Simulation summary

r2SCAN run on CsNbMoO6 in Ima2 finished: theoretical Kane energy E_P of the lowest direct interband transition = 0.00 eV
r2SCAN run on SrCa2Mg6N6 in P-3m1 finished: theoretical Kane energy E_P of the lowest direct interband transition = 3.90 eV
r2SCAN+rVV10 run on β-ZrNCl finished: theoretical Kane energy E_P of the lowest direct interband transition = 0.03 eV
r2SCAN+rVV10 run on Cs2SeCl6 in Fm-3m finished: theoretical Kane energy E_P of the lowest direct interband transition = 1.60 eV
r2SCAN run on NbSbO₄ in Cc, monoclinic finished: theoretical Kane energy E_P of the lowest direct interband transition = 0.04 eV
r2SCAN+D4 run on SbSeI in Pnma, orthorhombic finished: theoretical Kane energy E_P of the lowest direct interband transition = 0.50 eV
r2SCAN run on RhSbAs in P21/c, gap: HSE06, wavelength: 589, thickness: 500 finished: theoretical Kane energy E_P of the lowest direct interband transition = 0.17 eV
r2SCAN run on Mg₂Li₂S₃ in R-3m, rhombohedral, gap: HSE06, wavelength: 589, thickness: 500 finished: theoretical Kane energy E_P of the lowest direct interband transition = 4.10 eV
r2SCAN+rVV10 run on RbNaSe2 in P63/mmc finished: theoretical Kane energy E_P of the lowest direct interband transition = 0.57 eV
r2SCAN+rVV10 run on SbO₂ in Pnna, orthorhombic finished: theoretical Kane energy E_P of the lowest direct interband transition = 0.12 eV
r2SCAN run on ScYO₃ in R3c, rhombohedral finished: theoretical Kane energy E_P of the lowest direct interband transition = 0.10 eV
r2SCAN run on Ca₂PBr in R-3m, rhombohedral finished: theoretical Kane energy E_P of the lowest direct interband transition = 1.02 eV, theoretical optical absorption edge minus bandgap = 0.29 eV
r2SCAN+rVV10 run on NbOBr₂ in C2, monoclinic finished: theoretical Kane energy E_P of the lowest direct interband transition = 0.00 eV
r2SCAN+rVV10 run on Ge₂Cl₃F in Cm, monoclinic finished: theoretical Kane energy E_P of the lowest direct interband transition = 4.66 eV
r2SCAN+rVV10 run on PdBaS₂ in Cmcm, orthorhombic finished: theoretical Kane energy E_P of the lowest direct interband transition = 0.00 eV, theoretical optical absorption edge minus bandgap = 0.77 eV
r2SCAN run on ZnSnS2 in Pnma, gap: HSE06, wavelength: 589, thickness: 500 finished: theoretical Kane energy E_P of the lowest direct interband transition = 0.02 eV
r2SCAN run on NaMg4AlP4 in C2/m finished: theoretical Kane energy E_P of the lowest direct interband transition = 0.38 eV
r2SCAN+rVV10 run on ThCr2Si2-type Cu₂BaS₂ finished: theoretical Kane energy E_P of the lowest direct interband transition = 1.57 eV
r2SCAN run on Rb₃TeF in Pm-3m, cubic finished: theoretical Kane energy E_P of the lowest direct interband transition = 6.15 eV
r2SCAN+rVV10 run on Rb2PtCl4F2 in I4/mmm finished: theoretical Kane energy E_P of the lowest direct interband transition = 0.00 eV
r2SCAN+rVV10 run on Ca2SiSe4 in Pnma finished: theoretical Kane energy E_P of the lowest direct interband transition = 0.07 eV
r2SCAN run on SiBr₂ in Pnma, orthorhombic, gap: HSE06, wavelength: 282, thickness: 500 finished: theoretical Kane energy E_P of the lowest direct interband transition = 1.47 eV
r2SCAN run on SnCs₂F₆ in P-3m1, trigonal finished: theoretical Kane energy E_P of the lowest direct interband transition = 0.00 eV
r2SCAN run on ScNiP in F-43m finished: theoretical Kane energy E_P of the lowest direct interband transition = 1.37 eV, theoretical optical absorption edge minus bandgap = 0.73 eV